HSE06 predicts that the (010) surface of InAlN2 [Pna21] (6.6 Å film) has a conduction band minimum below the vacuum level of 3.74 eV. r2SCAN predicts that a neutral germanium vacancy (site 4 of 8) in Ge2Si [No. 8] (72-atom cell) has a mean radial displacement of the defect's first coordination shell (positive outward) of -0.329 Å and a largest displacement magnitude among host-lattice atoms of 0.384 Å.